Relaxed structures from a DFT study of Si at the Σ9 (114)[1-10] symmetric tilt grain boundary in bcc W

They can include metastable forms and reference structures, such as a clean host or a free molecule. Learned potentials proposed many of the starting structures, and made any amorphous part.

A bicrystal and its third vector (SiW135), relaxed in r2SCAN:
136
Lattice="8.9633 0 0 0 9.507 0.0069 0 0.0189 26.0088" pbc="T T T"
W 3.361 2.424 0.056
W 7.842 2.414 0.054
W 1.121 7.169 0.055
W 5.601 7.169 0.055
W 1.12 4.504 0.337
W 5.602 4.504 0.337
W 3.361 9.26 0.325
W 7.843 9.258 0.344
W 1.121 1.887 1.447
W 5.601 1.887 1.447
W 3.361 6.639 1.448
W 7.842 6.64 1.447
W 3.361 4.043 2.121
W 7.842 4.042 2.116
W 1.121 8.795 2.117
W 5.601 8.795 2.117
W 3.361 1.347 2.862
W 7.842 1.348 2.861
W 1.121 6.101 2.865
W 5.601 6.101 2.865
W 1.119 3.48 3.604
W 5.602 3.48 3.604
W 3.361 8.235 3.603
W 7.842 8.233 3.602
W 1.121 0.819 4.365
W 5.601 0.819 4.365
W 3.361 5.573 4.368
W 7.842 5.573 4.365
W 3.361 2.944 5.096
W 7.842 2.942 5.093
W 1.121 7.696 5.095
W 5.6 7.696 5.095
W 3.361 0.305 5.844
W 7.842 0.304 5.84
W 1.12 5.057 5.846
W 5.601 5.057 5.846
W 1.122 2.42 6.597
W 5.6 2.42 6.597
W 3.361 7.174 6.597
W 7.842 7.173 6.594
W 7.842 4.529 7.34
W 1.122 9.287 7.345
W 5.6 9.287 7.345
W 3.361 4.529 7.354
W 3.361 1.898 8.084
W 7.842 1.903 8.079
W 1.12 6.649 8.085
W 5.602 6.649 8.085
W 1.123 4.018 8.824
W 5.599 4.018 8.824
W 3.361 8.777 8.822
W 7.842 8.774 8.804
W 1.122 1.354 9.584
W 5.599 1.354 9.584
W 3.361 6.108 9.591
W 7.842 6.11 9.583
W 7.842 3.499 10.329
W 1.121 8.253 10.336
W 5.6 8.253 10.336
W 3.361 3.48 10.36
W 7.842 0.787 11.005
W 1.125 5.533 11.043
W 5.597 5.533 11.043
W 3.361 0.818 11.075
W 1.137 2.935 11.731
W 5.584 2.935 11.731
W 3.361 7.732 11.724
W 7.842 7.727 11.703
Si 3.361 2.418 13.062
W 7.842 2.372 13.058
W 3.361 5.046 13.128
W 1.121 7.12 13.067
W 5.6 7.12 13.067
W 1.211 0.332 13.313
W 5.511 0.332 13.312
W 7.843 5.043 13.28
W 1.136 2.889 14.415
W 5.586 2.889 14.415
W 3.361 7.658 14.445
W 7.842 7.687 14.428
W 3.361 0.764 15.043
W 7.842 0.76 15.105
W 1.121 5.5 15.087
W 5.6 5.5 15.087
W 3.361 3.439 15.789
W 7.842 3.452 15.835
W 1.121 8.205 15.834
W 5.601 8.205 15.834
W 1.122 1.314 16.572
W 5.6 1.314 16.572
W 3.361 6.062 16.575
W 7.842 6.066 16.565
W 1.122 3.974 17.33
W 5.6 3.974 17.33
W 3.361 8.724 17.341
W 7.842 8.728 17.344
W 3.361 1.851 18.057
W 7.842 1.854 18.061
W 1.121 6.601 18.064
W 5.601 6.601 18.064
W 3.361 4.484 18.798
W 7.842 4.488 18.81
W 1.121 9.246 18.811
W 5.601 9.246 18.811
W 1.121 2.376 19.563
W 5.601 2.376 19.563
W 3.361 7.127 19.565
W 7.842 7.129 19.564
W 3.361 0.264 20.31
W 7.842 0.265 20.312
W 1.119 5.016 20.311
W 5.603 5.016 20.311
W 3.361 2.897 21.046
W 7.842 2.894 21.048
W 1.12 7.65 21.048
W 5.602 7.65 21.048
W 1.121 0.774 21.788
W 5.6 0.774 21.788
W 3.361 5.528 21.784
W 7.842 5.527 21.787
W 1.119 3.438 22.554
W 5.603 3.438 22.554
W 3.361 8.192 22.555
W 7.842 8.191 22.553
W 3.361 1.304 23.315
W 7.842 1.302 23.317
W 1.121 6.058 23.315
W 5.6 6.058 23.315
W 3.361 4.013 23.991
W 7.842 4.012 23.992
W 1.121 8.766 23.995
W 5.601 8.766 23.995
W 1.121 1.839 24.706
W 5.601 1.839 24.706
W 3.361 6.589 24.705
W 7.842 6.591 24.704

A bicrystal and its third vector (SiW67), relaxed in r2SCAN:
68
Lattice="6.7224 -4.7535 -0.0059 2.2408 4.7535 0.0043 -0.0047 0.026 25.9235" pbc="T T T"
W 5.601 -2.338 0.049
W 3.365 2.416 0.056
W 7.842 -0.252 0.339
W 3.363 -0.248 0.333
W 1.121 1.888 1.447
W 5.603 1.884 1.448
W 1.122 -0.713 2.116
W 5.602 -0.714 2.115
W 5.603 -3.409 2.859
W 3.362 1.346 2.865
W 3.363 -1.276 3.601
W 7.843 -1.276 3.599
W 1.122 0.816 4.366
W 5.602 0.818 4.365
W 5.602 -1.816 5.09
W 3.362 2.939 5.098
W 3.362 0.3 5.847
W 7.844 0.301 5.845
W 3.36 -2.334 6.592
W 7.846 -2.338 6.589
W 1.123 -0.224 7.348
W 5.601 -0.224 7.335
W 5.601 -2.858 8.079
W 3.364 1.892 8.09
W 3.359 -0.732 8.819
W 7.847 -0.743 8.805
W 1.125 1.345 9.59
W 5.599 1.346 9.581
W 5.601 -1.254 10.308
W 3.366 3.479 10.348
W 7.846 0.783 11.015
W 3.363 0.809 11.114
W 3.347 -1.796 11.702
W 7.858 -1.81 11.702
W 5.599 -2.364 13.02
Si 3.357 2.477 13.028
W 1.183 0.351 13.091
W 5.519 0.352 13.217
W 3.34 -1.843 14.354
W 7.85 -1.835 14.353
W 3.354 0.781 14.941
W 7.837 0.765 15.026
W 3.355 3.455 15.714
W 5.592 -1.282 15.755
W 1.114 1.325 16.487
W 5.591 1.32 16.492
W 3.349 -0.764 17.246
W 7.838 -0.771 17.254
W 5.593 -2.889 17.974
W 3.355 1.862 17.975
W 1.114 -0.251 18.71
W 5.593 -0.251 18.722
W 1.115 2.389 19.479
W 5.591 2.391 19.48
W 3.353 0.277 20.224
W 7.835 0.277 20.226
W 5.594 -1.844 20.955
W 3.353 2.911 20.962
W 1.114 0.787 21.701
W 5.593 0.789 21.703
W 3.354 -1.301 22.464
W 7.834 -1.301 22.463
W 5.596 -3.437 23.226
W 3.354 1.319 23.227
W 1.112 -0.727 23.903
W 5.594 -0.727 23.901
W 1.113 1.853 24.621
W 5.594 1.852 24.619

A bicrystal and its third vector (SiW33), relaxed in r2SCAN:
34
Lattice="4.4816 0 0 -2.2408 4.7535 0.0072 -0.0002 0.0397 25.7584" pbc="T T T"
W -1.121 2.418 0.054
W 1.12 4.503 0.356
W 1.12 1.888 1.449
W -1.121 4.039 2.123
W 3.36 1.345 2.863
W 1.12 3.475 3.607
W 1.12 0.814 4.366
W -1.121 2.935 5.097
W 3.361 0.3 5.843
W 1.12 2.417 6.595
W -1.121 4.527 7.354
W 3.361 1.893 8.092
W 1.12 4.019 8.813
W 1.12 1.336 9.58
W -1.121 3.477 10.33
W 3.361 0.809 11.095
W 1.12 2.949 11.668
W 1.119 0.405 12.95
Si -1.121 2.525 12.951
W 1.119 2.952 14.233
W 3.36 0.811 14.805
W -1.122 3.479 15.573
W 1.119 1.336 16.322
W 1.119 4.019 17.092
W 3.36 1.89 17.808
W -1.122 4.528 18.548
W 1.119 2.416 19.311
W 3.36 0.302 20.059
W -1.122 2.933 20.793
W 1.119 0.811 21.533
W 1.119 3.477 22.299
W 3.36 1.344 23.066
W -1.122 4.054 23.735
W 1.119 1.882 24.452
